DFT results

La3SbSe2 (Immm, No. 71) by r²SCAN => ⟨ε_2^inter⟩ (λ = 800–2500 nm) 1.7, average C_abs/V of a small sphere in water (λ = 700–1350 nm) 22.2 μm² per μm³, average C_abs/V of a small sphere in water (λ = 400–700 nm) 12.7 μm² per μm³
SrMg2Cu9 (P63/mmc, No. 194) by r²SCAN => ⟨ε_2^inter⟩ (λ = 800–2500 nm) 53.6, average C_abs/V of a small sphere in water (λ = 700–1350 nm) 2.3 μm² per μm³, average C_abs/V of a small sphere in water (λ = 400–700 nm) 23.0 μm² per μm³